Computed values

PBE0-D3(BJ)/SMD//B3LYP-D4 run on NH4⁺-assisted cleavage by F⁻ of the Ge–Si bond in a GeH(SiH3)2-SiH3 cluster representing SiGe in water, 3 further explicit waters, etchant at 1 mol/L, its parts already together, direct path with no adduct (remark: this method missed its lab check) finished: G_rel of the reactant complex (RC) at 25 °C, with the infinitely separated reactants set to zero = 25.2 kJ mol⁻¹, Gibbs energy of the first transition state relative to the separated reactants (Ge-F forms, Ge-O forms and Ge-Si breaks, 25 °C) = 182.7 kJ/mol, Gibbs energy with respect to the infinitely separated reactants of the intermediate with the bond cleaved and a new group attached to the centre at 25 °C = 182.5 kJ mol⁻¹, Gibbs free energy change from the isolated reactants to the second transition state (hydrogen transfer) at 25 °C = 178.2 kJ mol⁻¹, ΔGPC relative to isolated reactants (T = 25 °C) = 73.3 kJ mol⁻¹
PBE0-D3(BJ)/SMD//B3LYP-D4 run on the aqueous cleavage of the Si-Si bond of SiH3-SiH3 (a cluster model of silicon) by OH⁻, no further explicit waters, etchant at 1 mol/L, associative path (remark: this method missed its lab check; the change with temperature is unreliable; the vibrations don't confirm a saddle; with so few waters the barrier may be far off) finished: base-10 logarithm of the per-bond Eyring rate in s⁻¹ at 80 °C and an etchant concentration of 1 mol L⁻¹ = 7.6
PBEsol on HSE06 geometries run on wurtzite zinc(II) oxide, Cr on the Zn site, charge +1, spin 3/2, about Cs symmetry, nucleus: Cr with 4 O at 1.88 to 1.92 Å, part of the defect and with the most spin finished: local spin population from Voronoi analysis = 2.576 electrons
HSE06 on r2SCAN geometries run on In-Ga-Zn oxide (amorphous, 2:3:1 metal atomic ratio), In atom (bonded to 5 O; to 6 O without the defect; 2.26 Å from the defect) at an O vacancy (charge +2; the missing O was bonded to 2 In, 1 Ga and 1 Zn; nearest metals In at 2.3 Å, Zn at 2.3 Å, In at 2.9 Å, Ga at 2.9 Å and Ga at 3.4 Å) (remark: such values missed their lab check, which had only other elements; a learned potential made the glass) finished: ¹¹⁵In C_Q = -208 MHz
LAK on r2SCAN geometries run on In-Ga-Zn oxide (amorphous, 10:1:1 metal atomic ratio), O atom (bonded to 3 In at 2.07 to 2.15 Å), defect-free, quenched sample 6 (remark: such values missed their lab check; a learned potential made the glass) finished: ¹⁷O quadrupolar coupling constant C_Q = 2.61 MHz
HSE06 ΔSCF on r2SCAN geometries run on monoclinic zirconium dioxide, Sc on the Zr site complexed with Hf on the Zr site, charge -1, atom: Sc with 7 O at 2.07 to 2.33 Å, part of the defect (remark: such values missed their lab check, which had only other elements) finished: Sc 2p core-level shift with respect to Sc_Zr in the -1 charge state = 0.01 eV
PBE0-D3(BJ)/SMD//B3LYP-D4 with no outer waters run on aqueous conversion of [Fe(C5H7O2)2(H2O)2]⁺ (octahedral, sextet, ligand bound by 4 carbonyl O) to [Fe(C5H7O2)2(H2O)]⁺ (trigonal bipyramidal, sextet, ligand bound by 4 carbonyl O), balanced by liquid water; ligand, in any protonation state: acetylacetonate (remark: not checked against measurements) finished: standard-state Gibbs free energy change (25 °C) = 18.8 kJ mol⁻¹
HISS run on P substituting for the Ge atom at a dangling-bond site (three Ge back bonds) near the GeO2/Ge(001) interface, 1.4 Å into the Ge from interface 2 (remark: one site in one model; shallow levels aren't counted) finished: defect charge stable across the Ge bandgap = 0.00 e
rev-vdW-DF2 run on the reaction AlH(CH3)2* → Al(CH3)2* + H* on Al/Ir-terminated IrAl(110) precovered with 7.8 CH3 per nm², 1.02 nm² cell (remark: the surface itself rearranges; the layer rearranges into a higher form than its reference, and a lower one may exist) finished: TS Al···H distance (bond cleavage) = 2.46 Å, imaginary frequency of the transition state (magnitude, rigid slab) = 456 cm-1, net atomic Bader charges summed over the adsorbate in the transition state = 0.74 e, zero-point energy contribution to the forward activation barrier = 0.03 eV
RPBE on r2SCAN geometries run on interstitially incorporated Y in amorphous Ru46W28N26, relaxed from the largest voids, mean over sites (remark: the same calculation in r2SCAN missed its lab check; a learned potential made the glass; the glass settled further at some sites; an estimate, as the glass settled further at some sites; single hops understate the barrier to diffusion) finished: solution energy at the saddle point of the lowest-barrier hop, relative to bulk Y = -0.12 eV
DD-RSH-CAM run on cubic BAs (F-43m), K on B's site (remark: a charge may not be stable) finished: highest thermodynamically stable charge state = 2 e
rev-vdW-DF2 run on reaction Cu(hfac)(cod)* → Cu(CF3C(O)CC(CF3)O)(cod)* + H* on Al-terminated θ-CuAl2(001) precovered with 3.8 C2H5 per nm², 1.83 nm² cell, cod: 1,5-cyclooctadiene, hfac: hexafluoroacetylacetonate (remark: the surface itself rearranges; the layer rearranges into a higher form than its reference, and a lower one may exist) finished: TS C···H distance (bond cleavage) = 1.75 Å, imaginary frequency of the transition state (magnitude, rigid slab) = 1068 cm-1, net atomic Bader charges summed over the adsorbate in the transition state = -3.40 e, zero-point energy contribution to the forward activation barrier = -0.23 eV
r2SCAN+rVV10 run on Mg-alloyed BaZrO3 perovskite with 1 Mg on the Ba sublattice per 8 formula units, stress-free, space group Amm2 (remark: not checked against measurements) finished: mean bond distance around Ba = 2.895 Å, minimum Ba bond distance d_min = 2.689 Å, effective coordination number of Ba = 10.6, maximum deviation of barium from its ideal crystallographic position = 0.16 Å, mean bond distance around Mg = 2.142 Å, minimum Mg bond distance d_min = 2.106 Å
LAK ΔSCF on r2SCAN geometries run on amorphous oxide of In and Zn in the atomic ratio 1:2, In atom (with a share of the trapped electrons; neighbours O at 2.13, 2.16, 2.16, 2.22 and 2.25 Å; nearest metal Zn at 2.88 Å; 2.53 Å from the defect) at interstitial H (charge -1; as a hydroxyl; nearest metals Zn at 2.4 Å, In at 2.5 Å, Zn at 2.6 Å, In at 2.7 Å and Zn at 2.7 Å) (remark: not checked against measurements; a learned potential made the glass; it may ionize in a larger cell; metals trap two of the electrons, and in HSE06 such forms are almost never as stable as charge +1; without the cell's charged background, about 0.2 eV higher per unit of positive charge) finished: core-electron binding energy shift ΔCEBE of In 3d from the In mean in the defect-free film = -0.29 eV
r2SCAN meta-GGA run on Al (fcc) sigma-3 (112)[1-10] symmetric tilt grain boundary containing F, one solute atom per 0.78 nm² (remark: this method missed its lab check) finished: segregation energy from its most stable form, off the lattice sites beside an empty Al site, in bulk Al (negative if bound) (most stable site) = -0.53 eV
r2SCAN on r2SCAN+rVV10 geometries run on chlorine-passivated Si0.5Ge0.5(100)-2×1 surface (one Cl on each dimer atom), C atom (in C4H10Al; bonded to 2 H, C and Al; one of 2 alike) of reacted AlEt3 (split into C4H10AlCl (with Cl from the slab, with no bond to the surface) and C2H5 (on Si)), coverage 0.82 per nm² (remark: one random arrangement of the alloy; other products may be lower) finished: C Bader charge (ground state) = -0.67 e, Bader charge on C in the core-hole state, including the charge of the hole = -1.35 e, adsorbate's uptake of Bader electrons in response to core ionisation (overstates the charge transfer) = 0.14
PBEsol ΔSCF on r2SCAN+rVV10 geometries run on Si(100)-(2×1) with the dangling bond of every dimer atom saturated by one H, Cl atom (bonded to Mo, and to Si of the surface) of intact adsorbed MoOCl4, coverage 0.85 per nm² (remark: its lab check passed, but had no case like this; partly dissociated, with a bond stretched by over 18%; at best metastable, as a reacted form is lower; a bond of the surface opens) finished: Cl 2p3/2 BE (vs. E_vac of the adsorbate-free surface, one-point calibration to experiment) = 204.17 eV
harmonic transition-state theory on r2SCAN+rVV10//rev-vdW-DF2 run on RuO(OH)* → RuO2* + H* on Al/Ru-terminated RuAl(110) (remark: the same calculation in rev-vdW-DF2 missed its lab check on barriers; the slab's lower magnetic state isn't used) finished: log10 k_fwd (s⁻¹) at 200 °C = 4.6, log10 k_fwd (s⁻¹) at 300 °C = 6.1, log10 k_fwd (s⁻¹) at 400 °C = 7.2, base-10 logarithm of the per-site reverse rate constant in s⁻¹ at 300 °C and unit coverages = 2.5
B2GP-PLYP-D3(BJ)//ωB97X-D3(BJ) run on gas-phase dissociative ionization e⁻ + AsMe2(OtBu) → AsMe(OtBu) + CH3⁺ + 2 e⁻ (remark: not checked against measurements) finished: 0 K thermochemical limit for the reaction = 12.39 eV
r2SCAN meta-GGA run on In-Ga-Zn oxide (amorphous, 1:3:2 metal atomic ratio), O atom (bonded to 2 Ga and 1 Zn; 3.28 Å from the defect) at an O vacancy with one H 2.6 Å away (charge -1; as H on metal; the missing O was bonded to 1 Ga and 3 Zn; the metals nearest to the vacant site are Ga at 1.5 Å, Zn at 1.7 Å, Zn at 1.8 Å, Zn at 3.0 Å and Ga at 3.3 Å) (remark: such values missed their lab check; a learned potential made the glass; metals trap two of the electrons, and in HSE06 such forms are almost never as stable as charge +1) finished: ¹⁷O quadrupolar coupling constant C_Q = 5.84 MHz, quadrupole asymmetry parameter η = 0.51
harmonic transition-state theory on r2SCAN+rVV10//rev-vdW-DF2 run on the reaction Si2H6* → 2 SiH3* on Ru(10-15) precovered with 5.9 Si per nm², 1.35 nm² cell (remark: the same calculation in rev-vdW-DF2 missed its lab check on clean surfaces' barriers) finished: base-10 logarithm of the per-site reverse rate constant in s⁻¹ at 300 °C and unit coverages = -5.7, log10 of the reaction probability per gas-surface collision at 300 °C = 0.0
RPBE at r2SCAN's lattice run on c-boron nitride, C on the N site complexed with Be on the B site, charge -1, C3v symmetry, atom: the defect's C, with 3 B and 1 Be as neighbours finished: Einstein frequency along the stiffest axis (all other atoms fixed) = 983 cm-1
RPBE//rev-vdW-DF2 run on SiF3N(CH3)2(ads) → SiF2N(CH3)2(ads) + F(ads) on C54-TiSi2(131) (Si/Ti termination, a < b < c) (remark: DFT didn't follow the whole path) finished: activation energy (Ea) relative to the adsorbed reactant state = 0.40 eV, Ea,app (from the gas-phase reactant) = 0.35 eV
r2SCAN+rVV10//rev-vdW-DF2 run on reaction AlH2(Cp)* → AlH2* + (Cp)* on Al/Cu-terminated η2-CuAl(001) (axes b < c < a) (remark: the same calculation in rev-vdW-DF2 missed its lab check; the saddle has no imaginary mode on a rigid slab) finished: activation energy (Ea) relative to the adsorbed reactant state = 0.65 eV, Ea,app (from the gas-phase reactant) = -1.74 eV
r2SCAN meta-GGA run on amorphous oxide of Ga and Zn in the atomic ratio 1:5, Ga atom (bonded to 4 O; 3.31 Å from the defect) at interstitial H (charge -1; as H on metal; nearest metals Zn at 1.6 Å, Zn at 1.8 Å, Zn at 3.1 Å, Zn at 3.2 Å and Ga at 3.3 Å) (remark: such values missed their lab check; a learned potential made the glass; usually not the lowest form at this charge; the sign means little, as η is near 1) finished: ⁷¹Ga C_Q = 18.9 MHz, quadrupole asymmetry parameter η = 0.94
r2SCAN meta-GGA run on amorphous oxide of In and Ga in the atomic ratio 1:2, In atom (bonded to 4 O and 1 H; to 5 O without the defect; 2.12 Å from the defect) at an O vacancy with two H 3.5 and 4.1 Å away (charge 0; as two H on metals; the missing O was bonded to 1 In and 2 Ga; the metals nearest to the vacant site are Ga at 2.0 Å, In at 2.0 Å, Ga at 2.3 Å, In at 3.0 Å and In at 3.5 Å) (remark: not checked against measurements; a learned potential made the glass; with the core hole its sign may differ) finished: initial-state chemical shift of the In 1s binding energy from its mean in the defect-free film = 0.42 eV, In 1s binding energy shift in the initial-state approximation, relative to the same atom without the defect = 0.42 eV
harmonic transition-state theory on r2SCAN+rVV10//rev-vdW-DF2 run on elementary step SiH3Cl* → SiH2Cl* + H* on the Si termination of NbSi2(10-12) at 9.1 nm⁻² Cl precoverage, 1.53 nm² cell (remark: the same calculation in rev-vdW-DF2 missed its lab check on clean surfaces' barriers; the layer has a lower arrangement that the search missed; the surface itself rearranges; counts from the reactant's rearranged layer; the top may be too high, as its layer is in a higher form than the reactant's; the search may have missed a lower arrangement of the layer; may include a further rebuilding of the surface; the barrier may be far too high, as the top wasn't joined to the reactant; no saddle, as the path falls straight to the products) finished: log10 γ (reaction probability per gas-phase collision with the surface, no blocking by the layer, 300 °C) = -6.2
ωB97M-V/C-PCM//B3LYP-D4 run on breaking of the Al-P bond in a cluster model of AlP, Al(OH)2(H2O)-PH2, on reaction with HCl in the aqueous phase, 3 further explicit waters, etchant at 1 mol/L, its parts already together, a path on which the metal first binds the new group (remark: this method missed its lab check; the change with temperature is unreliable; the metal has fewer neighbors than in many solids, so may react far more easily than its film; the metal may hold too few waters; ωB97M-V's barriers on metals are below measured ones) finished: log10(k_Eyring/s⁻¹) per bond at 80 °C with 1 mol/L pre-associated etchant = 6.1
RPBE//r2SCAN+rVV10 run on (100) LiF, ligand transfer F* + Ga(NMe2)3 → NMe2* + GaF(NMe2)2, which hands NMe2 to a top Li atom (originally bonded to 5 F), 1.18 nm² cell (remark: not checked against measurements; the product has a lower form) finished: ΔE_rxn (separated reactants → separated products) = 2.74 eV
r2SCAN meta-GGA run on interstitially incorporated Rh in amorphous CaMgSi2O6, charge +2, Fermi level at mid-gap, mean over cells' lowest sites (remark: not checked against measurements; a learned potential made the glass) finished: formation energy in the Rh-rich limit (bulk Rh reference) = 3.09 eV, solution energy referenced to the isolated Rh atom = -2.32 eV
r2SCAN+rVV10 run on (111)-oriented diamond with hydrogen termination (one H per topmost C), band of the umbrella of CH3 bonded to N (mixed with the antisymmetric deformation of CH3 bonded to N; 6 modes per cell) at the reacting site after the step C-H* + Hf(NMe2)4 → C-Hf(NMe2)3* + HNMe2, 0.9 nm² cell (remark: not checked against measurements; the product may have lower forms) finished: out-of-plane IR intensity per cell = 0.4 km/mol
r2SCAN meta-GGA run on amorphous In-Ga-Zn oxide (In:Ga:Zn = 3:2:1), Ga atom (bonded to 4 O; 3.36 Å from the defect) at an O vacancy holding two H (charge +2; as one H on metal and a hydroxyl; the missing O was bonded to 2 In, 1 Ga and 1 Zn; nearest metals Zn at 1.8 Å, Ga at 1.9 Å, In at 2.8 Å, In at 2.8 Å and In at 3.2 Å) (remark: such values missed their lab check; a learned potential made the glass; the sign means little, as η is near 1) finished: ⁷¹Ga C_Q = -18.5 MHz, quadrupole asymmetry parameter η = 0.97